optB88-vdW//r²SCAN+rVV10 run on bare (0001) face of ruthenium, reaction Hf(NMe2)4 → Hf(NMe2)3* + NMe2* (Hf(NMe2)4 = tetrakis(dimethylamido)hafnium) at a full inhibitor layer of methanesulfonic acid (bound by MeSO3H → CH3SO3* + ½ H2; 5.7 per nm²), A = 1.57 nm² per cell (remark: not checked against measurements; a structure isn't fully relaxed; an inhibitor lifts off the surface, over an unknown barrier; from a constrained structure, not a true saddle; includes a rearrangement of the surface; the inhibitors move aside, over an unknown barrier) finished: transition-state energy (relative to the separated reactants) = 3.02 eV, activation barrier (from the adsorbed state) = 3.88 eV, shift of the transition-state energy by the inhibitor (inhibited less uninhibited surface, each at its best site) = 5.58 eV
r²SCAN ΔSCF run on alpha-quartz SiO2 [P3221], As on Si's site next to Zr on Si's site, charge +1, atom: O with 1 As at 1.66 Å and 1 Zr at 2.02 Å, 1.7 Å from the defect (remark: such values missed their lab check) finished: core-level O 1s binding-energy shift (relative to the perfect crystal) = 1.20 eV, initial-state part of the O 1s shift (relative to the perfect crystal) = 2.05 eV, final-state (screening) part of the O 1s shift (relative to the perfect crystal) = -0.85 eV
LAK on r²SCAN geometries run on amorphous InGaZnO4, In atom (neighbours O at 2.05, 2.10, 2.13, 2.18 and 2.28 Å; nearest metal Zn at 3.01 Å; 4.69 Å from the defect) at an O vacancy (charge +1; the missing O was bonded to 3 In and 1 Zn; nearest metals Zn at 1.8 Å, In at 2.2 Å, In at 2.4 Å, In at 2.5 Å and Zn at 3.0 Å) (remark: a learned potential made the glass; this form is never the stable one in HSE06) finished: net s spin on the atom (in its PAW sphere) = 0.002 electrons, net p spin on the atom (in its PAW sphere) = 0.001 electrons, net d spin on the atom (in its PAW sphere) = 0.001 electrons
r²SCAN+rVV10 with PBEsol's Born charges and ε∞ run on perovskite CaTiO3 with 1 Ga substituting for Ti and 1 H interstitial per 8 formula units, most stable configuration found, fully relaxed, P1 symmetry, pseudocubic a ≤ b ≤ c, clamped single-domain values at 0 K (remark: this method missed its lab check; the cell is polar, so this may be a frozen ferroelectric's response; r2SCAN+rVV10 overestimates undoped CaTiO3's permittivity) finished: mean static permittivity = 149, static permittivity along a = 93.0, static permittivity along b = 144, static permittivity along c = 208